{"compound": "CH3C(O)OOH + SiF3(SnH3) reaction yielding CH3COOH + SiF3(OSnH3) in water", "system": "un-ionized molecules at 1 M in pure water, without explicit solvation", "method": "LC-ωPBE-D3(BJ)/SMD//B3LYP-D4", "remark": "checked against only a few measurements", "change in Gibbs energy on reaction at 25 °C [kJ/mol]": -473.0}
{"compound": "solution reaction HCl + Ge(OH)3(NHGe(OH)3) → Ge(OH)3(NH2) + GeCl(OH)3 (solvent: water)", "system": "un-ionized molecules at 1 M in pure water, without explicit solvation", "method": "PBE0-D3(BJ)/SMD//B3LYP-D4", "remark": "checked against only a few measurements", "change in Gibbs energy on reaction at 25 °C [kJ/mol]": -51.7}
{"compound": "Si(OH)(CH3)3 + HF reaction yielding CH4 + SiF(OH)(CH3)2 in water", "system": "un-ionized molecules at 1 M in pure water, without explicit solvation", "method": "ωB97M-V/C-PCM//B3LYP-D4", "remark": "checked against only a few measurements", "change in Gibbs energy on reaction at 25 °C [kJ/mol]": -153.1}
{"compound": "HF + SiH2(OH)(SiH3) reaction yielding SiH2F(OH) + SiH4 in water", "system": "un-ionized molecules at 1 M in pure water, without explicit solvation", "method": "DLPNO-CCSD(T)/CBS//B3LYP-D4 plus ωB97M-V/SMD solvation", "remark": "checked against only a few measurements; the continuum hydrates HF too weakly", "change in Gibbs energy on reaction at 25 °C [kJ/mol]": -148.4}
{"compound": "CH3C(O)OOH + GeH(OH)(GeH3)2 reaction yielding CH3COOH + GeH(OH)(GeH3)(OGeH3) in water", "system": "un-ionized molecules at 1 M in pure water, without explicit solvation", "method": "ωB97M-V/SMD//B3LYP-D4", "remark": "checked against only a few measurements", "change in Gibbs energy on reaction at 25 °C [kJ/mol]": -371.0, "ΔE_elec of reaction [kJ/mol]": -377.9}
{"compound": "CH3C(O)OOH + SiH(OH)(CH3)(SiH3) reaction yielding CH3COOH + Si(OH)2(CH3)(SiH3) in water", "system": "un-ionized molecules at 1 M in pure water, without explicit solvation", "method": "DLPNO-CCSD(T)/CBS//B3LYP-D4 plus ωB97M-V/SMD solvation", "remark": "checked against only a few measurements", "change in Gibbs energy on reaction at 25 °C [kJ/mol]": -453.0}
{"compound": "HF + SiF3(OSiF3) reaction yielding SiF4 + SiF3(OH) in water", "system": "un-ionized molecules at 1 M in pure water, without explicit solvation", "method": "DLPNO-CCSD(T)/CBS//B3LYP-D4 plus ωB97M-V/SMD solvation", "remark": "checked against only a few measurements; the continuum hydrates HF too weakly", "change in Gibbs energy on reaction at 25 °C [kJ/mol]": -25.7}
{"compound": "H2O2 + SiH(OH)(AsH2)(SiH3) reaction yielding H2O + Si(OH)2(AsH2)(SiH3) in water", "system": "un-ionized molecules at 1 M in pure water, without explicit solvation", "method": "PBE0-D3(BJ)/SMD//B3LYP-D4", "remark": "checked against only a few measurements", "change in Gibbs energy on reaction at 25 °C [kJ/mol]": -428.6}
{"compound": "the aqueous reaction HCl + Si(OH)(NHSiH3)3 → SiH3(NH2) + SiCl(OH)(NHSiH3)2", "system": "undissociated molecules at 1 mol/L in pure water, no explicit solvent", "method": "PBE0-D3(BJ)/SMD//B3LYP-D4", "remark": "checked against only a few measurements", "change in Gibbs energy on reaction at 25 °C [kJ/mol]": -31.5}
{"compound": "Br2 + GaCl2(NH2)(H2O) reaction yielding NH2Br + GaBrCl2(H2O) in water", "system": "un-ionized molecules at 1 M in pure water, without explicit solvation", "method": "ωB97M-V/SMD//B3LYP-D4", "remark": "checked against only a few measurements", "change in Gibbs energy on reaction at 25 °C [kJ/mol]": 31.4, "ΔE_elec of reaction [kJ/mol]": 33.5}
{"compound": "H2O2 + Ga(OH)2(OGa(OH)2(H2O))(H2O) = Ga(OH)2(OOH)(H2O) + Ga(OH)3(H2O) (aqueous, left to right)", "system": "un-ionized molecules at 1 M in pure water, without explicit solvation", "method": "DLPNO-CCSD(T)/CBS//B3LYP-D4 plus ωB97M-V/SMD solvation", "remark": "checked against only a few measurements", "change in Gibbs energy on reaction at 25 °C [kJ/mol]": 43.2}
{"compound": "the aqueous reaction HF + GeHF(GeH3)2 → GeHF2(GeH3) + GeH4", "system": "undissociated molecules at 1 mol/L in pure water, no explicit solvent", "method": "LC-ωPBE-D3(BJ)/SMD//B3LYP-D4", "remark": "checked against only a few measurements; the continuum hydrates HF too weakly", "change in Gibbs energy on reaction at 25 °C [kJ/mol]": -37.6}